First-principles data

| Compound | Symmetry | System | Functional | Bader charge on Bi at the saddle point [e] | Local magnetic moment on Bi in the transition state [Bohr magnetons] | Relaxation volume ΔV_rel at the transition state [Å^3] | d_min(Bi-Ni) at the TS [Å] | d_min(Bi-Si) at the TS [Å] |
|---|---|---|---|---|---|---|---|---|
| Ni2Si | Pnma | Bi migration by the vacancy mechanism, starting from Bi on Ni's site and a vacancy of Ni, whose lowest pair has Bi moved to Si's site, axes b < a < c | r²SCAN | 0.24 | 0 | 19.2 | 2.57 | 2.63 |